Computed values

Formula & Symmetry & Case & Method & Remark & ²⁹Si Fermi contact term [MHz] & Anisotropic part b of the silicon-29 hyperfine interaction (where A∥ = a + 2b) [MHz] \\
\hline
diamond cubic Si & #227 & Au on a lattice site neighboring interstitial Cr, charge 0, spin 3/2, about C3v symmetry, nucleus: Si with 3 Si at 2.35 to 2.36 Å, 1 Au at 2.50 Å and 1 Cr at 2.69 Å, 2.69 Å from the atom with the most spin, mean of 3 alike & r2SCAN on HSE06 geometries & may be spin-contaminated; sensitive to the k-mesh; the isotropic part lacks core polarization & 40.6 & 6.21 \\
3C-SiC & F-43m & Mn on Si's site, 3C polytype, charge +1, spin 1, about Td symmetry, nucleus: Si with 4 C at 1.88 to 1.89 Å, 4.36 Å from the atom with the most spin, mean of 6 alike & DD-PBE0 on HSE06 geometries & may be spin-contaminated; the isotropic part lacks core polarization & -0.54 & -0.22 \\